{"compound": "cubic Y2O3", "space_group": "Ia-3", "system": "N on O's site next to N on O's site, charge +3, spin 1/2, about C1 symmetry, nucleus: O with 4 Y at 2.28 to 2.31 Å, 3.66 Å from the atom with the most spin", "method": "HSE06", "p-projected spin magnetization within the atom's PAW sphere [electrons]": 0.011}